{"compound": "rhombohedral HfSi2N4", "space_group": "R3m", "system": "(11-20)-plane biaxial strain: -1%", "method": "DFT-PBE", "remark": "doubtful", "hole mass (harmonic mean over directions) [m_e]": 1.124}
{"compound": "K2Ti4Cr2O13", "space_group": "C2/m", "method": "PBE+U", "net magnetic moment [μB per atom]": 0.19}
{"compound": "monoclinic Sn3Ge3N8", "space_group": "Pm", "system": "(001)-plane biaxial strain: -1%", "method": "DFT-PBEsol", "mean electron effective mass [electron masses]": 0.17}
{"compound": "monoclinic ZrPtP2F2", "space_group": "Pm", "method": "PBE+D3(BJ)", "mean distance from the F site to its first shell of neighbours [Å]": 2.065}